Relaxed structures from a DFT study of Ti on Si's site at the C core of the 30° Shockley partial in SiC (F-43m)

They can include metastable forms and reference structures, such as a clean host or a free molecule. Learned potentials proposed many of the starting structures, and made any amorphous part.

The defect in the dipole's cell (C288Si287Ti, charge -2), relaxed in r2SCAN:
576
Lattice="16.4965 -15.1155 0.7512 15.6266 15.1155 -0.6638 0 0 12.3218" pbc="T T T"
C 9.617 7.237 -0.273
Si 20.345 5.357 -0.166
C 20.326 7.234 -0.171
Si 11.409 7.855 -0.189
Si 22.096 7.883 -0.226
C 11.426 9.751 -0.168
C 16.862 2.199 -0.053
Si 13.276 2.819 -0.086
Si 18.621 2.835 -0.079
C 13.23 4.71 -0.141
C 18.578 4.718 -0.123
Si 15.007 5.338 -0.12
C 14.992 7.226 -0.131
Si 16.773 7.856 -0.127
C 16.777 9.741 -0.102
Si 13.221 10.372 -0.106
Si 18.561 10.375 -0.12
C 18.586 12.256 -0.068
Si 11.612 0.294 0.047
Si 16.939 0.312 0.031
C 13.265 12.262 -0.036
Si 15.067 12.899 -0.016
C 9.891 -0.345 0.111
Si 9.95 -2.217 0.227
Si 20.633 -2.187 0.179
C 22.519 -5.333 0.316
C 24.32 -2.761 0.333
Si 8.233 -4.733 0.369
Si 24.314 -4.684 0.387
C 8.215 -2.885 0.364
C 6.461 -5.371 0.457
Si 4.75 -2.216 0.557
Si 26.147 -2.175 0.653
C 4.814 -0.338 0.668
Si 3.098 0.305 0.737
C 31.668 -0.322 0.848
Si 29.921 0.316 0.898
C 3.214 2.205 0.912
C 26.298 -0.286 0.955
Si 5.035 2.802 0.961
C 5.093 4.711 1.046
Si 26.521 2.896 1.136
C 26.544 4.765 1.167
Si 6.905 5.314 1.182
Si 8.709 7.868 1.239
C 24.749 2.349 1.256
C 10.532 4.694 1.33
Si 22.996 5.398 1.286
C 22.985 7.262 1.294
C 8.877 2.091 1.438
Si 10.591 2.787 1.415
Si 21.273 2.851 1.401
C 15.91 4.712 1.428
C 21.238 4.732 1.365
Si 12.315 5.329 1.383
Si 17.682 5.344 1.418
C 12.308 7.225 1.365
C 17.662 7.226 1.409
Si 14.095 7.851 1.406
Si 19.437 7.86 1.382
C 14.107 9.742 1.433
C 19.434 9.736 1.405
Si 15.897 10.373 1.449
C 23.087 -0.309 1.491
C 14.193 2.195 1.477
C 19.52 2.207 1.466
Si 15.957 2.826 1.475
C 15.934 12.261 1.51
Si 17.729 12.9 1.497
C 12.532 -0.327 1.608
C 17.851 -0.317 1.583
Si 14.279 0.308 1.577
Si 19.603 0.322 1.551
Si 24.725 0.531 1.592
C 14.392 -12.903 1.692
Si 16.177 -12.274 1.671
C 16.226 -10.382 1.729
Si 18.016 -9.757 1.738
C 14.449 -5.348 1.75
Si 16.22 -4.719 1.736
C 16.178 -2.834 1.686
Si 12.602 -2.209 1.699
Si 17.944 -2.202 1.683
Si 8.957 0.235 1.676
Si 12.689 -9.735 1.777
C 12.692 -7.857 1.794
C 18.03 -7.864 1.762
Si 14.465 -7.23 1.762
Si 19.82 -7.241 1.796
C 19.811 -5.347 1.779
Si 10.885 -4.725 1.808
Si 21.598 -4.714 1.828
C 10.854 -2.854 1.767
C 21.557 -2.823 1.763
Si 23.333 -2.159 1.785
C 23.412 -7.881 1.92
Si 9.134 -7.23 1.887
C 9.121 -5.364 1.895
C 25.219 -5.331 1.964
Si 5.583 -4.743 2.021
Si 7.355 -2.234 1.962
Si 27.025 -4.729 2.111
C 5.588 -2.885 2.069
C 7.375 -0.453 2.061
C 27.063 -2.834 2.188
Si 5.793 0.273 2.241
Si 28.882 -2.217 2.263
C 2.191 -0.323 2.271
Si 0.445 0.313 2.321
C 29.021 -0.323 2.416
Si 27.292 0.323 2.504
C 5.966 2.179 2.501
C 27.372 2.224 2.645
Si 25.66 5.391 2.727
Si 7.822 2.712 2.806
Si 23.89 2.952 2.824
C 7.813 4.656 2.764
C 23.877 4.802 2.814
Si 9.605 5.307 2.838
C 9.608 7.224 2.807
C 22.165 2.226 2.941
C 13.229 4.707 2.941
Si 20.346 5.355 2.914
C 14.991 7.225 2.95
C 20.327 7.232 2.91
Si 11.403 7.849 2.891
Si 22.098 7.874 2.855
C 11.419 9.749 2.913
Si 22.225 0.334 3.041
C 11.525 2.177 2.99
C 16.865 2.199 3.027
Si 13.283 2.816 3.003
Si 18.623 2.834 3.001
C 18.579 4.717 2.957
Si 15.006 5.336 2.961
Si 16.772 7.855 2.954
C 16.777 9.741 2.979
Si 13.216 10.37 2.975
Si 18.56 10.374 2.961
C 13.256 12.263 3.047
C 18.588 12.259 3.017
C 15.199 -0.32 3.126
C 20.489 -0.309 3.119
Si 11.628 0.285 3.149
Si 16.948 0.312 3.108
Si 15.058 12.898 3.065
C 17.046 -12.904 3.2
Si 18.846 -12.28 3.211
C 13.516 -2.841 3.24
C 18.857 -2.832 3.248
Si 15.272 -2.205 3.213
C 9.903 -0.377 3.244
Si 13.524 -12.266 3.251
C 13.564 -10.377 3.301
C 18.9 -10.384 3.278
Si 20.702 -9.769 3.331
Si 15.345 -9.749 3.278
C 15.354 -7.861 3.298
Si 11.802 -7.232 3.345
Si 17.135 -7.235 3.298
C 11.788 -5.359 3.334
C 17.122 -5.347 3.285
Si 13.551 -4.721 3.289
Si 18.902 -4.72 3.302
Si 9.967 -2.237 3.327
Si 20.63 -2.194 3.263
C 10.032 -7.863 3.402
C 20.719 -7.866 3.351
Si 22.515 -7.241 3.43
C 22.52 -5.328 3.397
C 24.329 -2.751 3.41
C 6.463 -5.378 3.541
Si 8.239 -4.751 3.467
Si 24.317 -4.681 3.466
C 8.224 -2.891 3.491
Si 4.754 -2.222 3.64
Si 26.176 -2.187 3.73
C 4.848 -0.331 3.775
Si 3.106 0.306 3.832
C 31.649 -0.322 3.928
C 26.412 -0.319 4.046
Si 29.902 0.316 3.986
Si 24.77 0.529 3.955
C 3.24 2.207 3.99
Si 5.065 2.813 4.045
C 5.096 4.714 4.13
Si 26.533 2.903 4.219
C 26.549 4.769 4.246
C 24.778 2.342 4.341
Si 6.905 5.308 4.261
Si 8.707 7.866 4.318
C 8.759 2.113 4.434
C 10.52 4.684 4.411
C 21.236 4.73 4.446
Si 22.994 5.394 4.374
C 12.303 7.218 4.445
C 22.986 7.254 4.377
C 19.517 2.207 4.546
Si 10.558 2.777 4.477
Si 21.27 2.85 4.485
C 15.911 4.712 4.509
Si 12.31 5.322 4.462
Si 17.682 5.343 4.498
C 17.661 7.224 4.489
Si 14.092 7.848 4.486
Si 19.436 7.855 4.462
C 14.104 9.738 4.512
C 19.43 9.731 4.486
Si 15.892 10.37 4.528
C 23.196 -0.273 4.597
Si 19.593 0.322 4.64
C 14.204 2.195 4.56
Si 15.964 2.826 4.557
C 15.926 12.258 4.588
Si 17.716 12.9 4.575
C 12.574 -0.333 4.683
C 17.845 -0.317 4.667
Si 14.305 0.307 4.654
C 14.384 -12.902 4.773
Si 16.172 -12.272 4.751
C 16.224 -10.38 4.809
Si 18.014 -9.753 4.819
C 18.029 -7.86 4.842
Si 14.465 -7.23 4.843
C 14.45 -5.348 4.831
Si 16.22 -4.719 4.817
C 10.882 -2.876 4.845
C 16.178 -2.834 4.768
C 21.573 -2.808 4.843
Si 12.623 -2.216 4.778
Si 17.942 -2.202 4.765
Si 8.917 0.225 4.777
Si 12.692 -9.734 4.857
C 12.693 -7.857 4.875
Si 19.82 -7.238 4.878
C 19.814 -5.342 4.86
Si 10.898 -4.746 4.886
Si 21.603 -4.705 4.908
Si 23.362 -2.141 4.872
C 23.414 -7.888 4.995
Si 9.143 -7.258 4.962
C 9.142 -5.408 4.965
C 25.217 -5.333 5.044
Si 5.579 -4.76 5.103
Si 7.351 -2.305 5.095
Si 27.022 -4.731 5.197
C 5.578 -2.898 5.155
C 27.056 -2.836 5.281
C 2.166 -0.321 5.341
Si 28.872 -2.212 5.35
Si 0.43 0.315 5.392
Si 5.706 0.278 5.381
C 28.993 -0.317 5.515
Si 27.243 0.336 5.602
C 5.949 2.174 5.6
C 7.337 -0.501 5.678
C 27.369 2.23 5.73
C 7.806 4.665 5.844
Si 25.659 5.382 5.811
Si 7.798 2.738 5.877
Si 23.895 2.908 5.894
C 23.881 4.776 5.891
Si 9.603 5.31 5.92
C 9.607 7.224 5.887
Si 22.096 7.866 5.934
C 22.161 2.226 6.017
C 13.228 4.708 6.02
C 18.578 4.716 6.038
Si 15.006 5.336 6.04
Si 20.345 5.351 5.995
C 14.989 7.223 6.03
C 20.325 7.227 5.99
Si 11.402 7.847 5.972
Si 16.77 7.853 6.034
C 11.42 9.744 5.993
Si 18.552 10.369 6.041
Si 22.258 0.344 6.104
C 11.509 2.179 6.052
C 16.867 2.198 6.109
Si 13.278 2.818 6.074
Si 18.625 2.834 6.083
C 16.771 9.738 6.059
Si 13.216 10.367 6.054
C 13.258 12.259 6.124
C 18.567 12.25 6.094
Si 15.056 12.897 6.144
C 15.202 -0.321 6.214
C 20.505 -0.303 6.183
Si 11.671 0.29 6.197
Si 16.95 0.312 6.194
C 17.046 -12.902 6.275
Si 13.518 -12.265 6.334
Si 18.85 -12.276 6.287
C 13.52 -2.842 6.327
C 18.859 -2.829 6.327
Si 15.276 -2.205 6.298
Si 20.633 -2.187 6.339
C 9.976 -0.37 6.258
C 13.562 -10.376 6.382
C 18.899 -10.381 6.356
Si 20.701 -9.771 6.414
Si 15.342 -9.748 6.358
C 15.353 -7.86 6.379
C 20.718 -7.868 6.432
Si 11.802 -7.237 6.429
Si 17.134 -7.233 6.379
C 11.79 -5.363 6.422
C 17.122 -5.345 6.366
Si 13.554 -4.723 6.374
Si 18.903 -4.718 6.382
Si 9.995 -2.257 6.385
C 10.032 -7.87 6.49
Si 22.514 -7.245 6.507
C 22.518 -5.333 6.477
Si 8.262 -4.819 6.527
Si 24.313 -4.685 6.547
C 8.28 -3.003 6.522
C 24.319 -2.761 6.494
C 6.467 -5.391 6.617
Si 4.714 -2.225 6.718
Si 26.147 -2.176 6.813
C 4.733 -0.335 6.847
Si 3.041 0.313 6.915
C 31.65 -0.323 7.003
C 26.298 -0.286 7.115
Si 29.91 0.317 7.056
C 3.22 2.21 7.072
Si 5.054 2.802 7.136
C 5.093 4.708 7.215
Si 26.52 2.895 7.299
C 26.544 4.764 7.332
Si 6.901 5.312 7.344
C 7.372 -0.513 7.426
C 24.749 2.348 7.418
Si 22.996 5.391 7.448
Si 8.706 7.867 7.4
C 8.784 2.14 7.481
C 10.527 4.697 7.489
C 21.238 4.729 7.527
Si 12.315 5.329 7.543
C 12.305 7.223 7.526
C 22.987 7.253 7.456
Si 19.437 7.857 7.541
C 14.196 2.195 7.635
C 19.521 2.206 7.628
Si 10.567 2.799 7.551
Si 15.96 2.826 7.635
Si 21.274 2.849 7.563
C 15.911 4.712 7.588
Si 17.682 5.343 7.578
C 17.662 7.225 7.569
Si 14.093 7.85 7.567
C 14.103 9.74 7.594
C 19.433 9.733 7.562
Si 15.89 10.37 7.61
C 17.853 -0.317 7.749
C 23.087 -0.309 7.652
Si 9.01 0.254 7.721
Si 14.295 0.308 7.739
Si 19.604 0.322 7.714
C 15.921 12.257 7.67
Si 17.709 12.897 7.658
Si 16.168 -12.27 7.827
Si 17.946 -2.202 7.846
C 12.556 -0.328 7.767
Si 24.725 0.53 7.754
C 14.384 -12.902 7.85
C 16.222 -10.379 7.888
Si 18.011 -9.752 7.898
Si 12.689 -9.736 7.94
C 18.027 -7.86 7.922
Si 14.465 -7.231 7.926
C 14.45 -5.348 7.915
C 19.81 -5.345 7.94
Si 16.221 -4.719 7.899
C 10.877 -2.865 7.929
C 16.18 -2.834 7.852
C 21.556 -2.821 7.924
Si 12.62 -2.212 7.861
Si 23.333 -2.159 7.946
C 12.692 -7.859 7.959
Si 19.817 -7.239 7.958
Si 10.895 -4.74 7.971
Si 21.596 -4.712 7.988
Si 7.375 -2.309 8.013
C 23.412 -7.886 8.074
Si 9.143 -7.256 8.052
C 9.14 -5.404 8.058
C 25.218 -5.333 8.124
Si 5.583 -4.753 8.175
C 5.591 -2.888 8.208
Si 27.023 -4.73 8.273
C 27.061 -2.836 8.349
Si 5.809 0.241 8.339
Si 28.879 -2.218 8.425
C 2.139 -0.325 8.425
Si 0.413 0.316 8.479
C 29.018 -0.323 8.578
Si 27.29 0.323 8.667
C 5.977 2.144 8.666
C 27.371 2.223 8.808
Si 7.808 2.742 8.944
C 7.809 4.669 8.916
Si 25.661 5.391 8.896
Si 23.89 2.952 8.987
C 23.877 4.803 8.978
Si 9.606 5.315 9.001
C 9.608 7.228 8.967
Si 22.098 7.876 9.013
C 11.509 2.187 9.128
C 22.165 2.227 9.103
C 13.23 4.71 9.099
C 18.579 4.718 9.118
Si 15.008 5.337 9.12
Si 20.346 5.355 9.075
C 14.991 7.225 9.11
C 20.327 7.232 9.07
Si 11.403 7.851 9.053
Si 16.772 7.855 9.114
C 11.419 9.75 9.074
C 16.775 9.739 9.138
Si 13.216 10.37 9.137
Si 18.558 10.372 9.119
Si 22.225 0.334 9.203
C 16.864 2.199 9.188
Si 13.278 2.82 9.152
Si 18.623 2.834 9.162
C 13.255 12.263 9.209
C 18.582 12.253 9.167
Si 15.056 12.898 9.228
C 9.878 -0.348 9.32
C 15.196 -0.32 9.294
C 20.49 -0.309 9.282
Si 11.618 0.297 9.275
Si 16.947 0.312 9.274
C 17.03 -12.902 9.353
Si 13.521 -12.266 9.413
Si 18.828 -12.273 9.361
C 18.893 -10.378 9.435
Si 15.343 -9.749 9.44
C 17.123 -5.346 9.448
C 13.516 -2.839 9.409
C 18.858 -2.832 9.411
Si 15.272 -2.204 9.379
Si 20.63 -2.193 9.426
C 13.564 -10.377 9.464
Si 20.696 -9.768 9.493
C 15.354 -7.861 9.461
C 20.717 -7.864 9.51
Si 11.802 -7.23 9.512
Si 17.135 -7.234 9.46
C 11.788 -5.356 9.505
Si 13.552 -4.72 9.456
Si 18.902 -4.719 9.464
Si 9.962 -2.228 9.457
C 10.032 -7.862 9.576
Si 22.513 -7.239 9.586
C 22.519 -5.327 9.555
Si 8.241 -4.751 9.598
Si 24.316 -4.68 9.626
C 8.229 -2.891 9.571
C 24.329 -2.75 9.571
C 6.465 -5.375 9.694
Si 4.744 -2.224 9.787
Si 26.176 -2.187 9.892
C 4.801 -0.346 9.863
Si 3.08 0.305 9.956
C 31.642 -0.322 10.095
Si 24.771 0.529 10.119
C 3.203 2.205 10.125
C 26.413 -0.319 10.209
Si 29.899 0.316 10.151
Si 5.026 2.788 10.186
C 5.092 4.704 10.281
Si 26.534 2.904 10.383
C 26.55 4.771 10.412
Si 6.9 5.316 10.417
C 8.814 2.151 10.518
C 24.779 2.343 10.504
Si 22.994 5.401 10.536
C 22.984 7.265 10.539
Si 8.706 7.868 10.481
Si 10.574 2.809 10.636
Si 21.27 2.852 10.646
C 10.534 4.705 10.568
C 21.237 4.734 10.607
Si 12.319 5.333 10.623
C 12.309 7.227 10.606
C 17.662 7.226 10.65
Si 14.096 7.852 10.647
Si 19.438 7.86 10.622
C 19.433 9.736 10.643
C 14.193 2.196 10.715
C 19.517 2.208 10.708
Si 15.957 2.826 10.716
C 15.91 4.712 10.669
Si 17.682 5.344 10.658
C 14.108 9.742 10.673
Si 15.897 10.372 10.689
C 15.933 12.26 10.748
Si 17.728 12.899 10.735
C 12.528 -0.325 10.838
C 17.843 -0.317 10.83
C 23.197 -0.273 10.759
Si 8.932 0.253 10.848
Si 14.278 0.308 10.814
Si 19.592 0.322 10.802
C 14.382 -12.903 10.934
Si 16.169 -12.272 10.911
C 16.176 -2.834 10.932
Si 12.603 -2.207 10.938
Si 17.941 -2.202 10.928
C 16.223 -10.38 10.97
Si 18.013 -9.754 10.98
Si 12.693 -9.732 11.021
C 12.694 -7.855 11.04
C 18.03 -7.86 11.004
Si 14.466 -7.229 11.007
Si 19.82 -7.237 11.038
C 14.449 -5.347 10.995
C 19.815 -5.341 11.02
Si 10.885 -4.723 11.048
Si 16.22 -4.718 10.98
C 10.854 -2.849 11.002
C 21.574 -2.809 11.004
Si 23.363 -2.141 11.034
C 7.321 -0.446 10.967
C 23.408 -7.879 11.147
Si 9.135 -7.231 11.128
C 9.123 -5.366 11.13
Si 21.604 -4.706 11.069
Si 7.347 -2.23 11.143
C 25.217 -5.331 11.205
Si 5.582 -4.742 11.259
C 5.583 -2.884 11.297
Si 27.023 -4.729 11.359
C 27.057 -2.835 11.443
Si 5.754 0.253 11.44
Si 28.874 -2.211 11.514
C 2.183 -0.322 11.496
Si 0.442 0.313 11.554
C 28.996 -0.317 11.682
C 5.818 2.133 11.715
Si 27.245 0.336 11.766
C 27.372 2.229 11.893
C 7.815 4.741 11.985
Si 25.656 5.393 11.972
Ti 7.764 2.673 12.097
Si 23.895 2.912 12.055
C 23.881 4.782 12.052
Si 9.611 5.321 12.079
C 11.51 2.186 12.213
C 22.162 2.228 12.178
C 20.506 -0.303 12.344
Si 22.258 0.346 12.265
C 17.044 -12.905 12.435
Si 18.846 -12.282 12.442
C 15.185 -0.319 12.372
Si 13.522 -12.266 12.497
C 13.565 -10.377 12.545
C 18.899 -10.385 12.516
Si 15.345 -9.75 12.521
C 15.356 -7.861 12.541
Si 17.136 -7.235 12.541
C 17.124 -5.346 12.527
Si 13.547 -4.718 12.533
Si 18.904 -4.719 12.543
C 13.506 -2.837 12.485
C 18.86 -2.83 12.488
Si 15.265 -2.204 12.457
Si 20.702 -9.774 12.567
C 20.719 -7.869 12.59
Si 11.799 -7.226 12.589
C 11.781 -5.351 12.58
C 10.026 -7.852 12.651
Si 22.515 -7.245 12.667
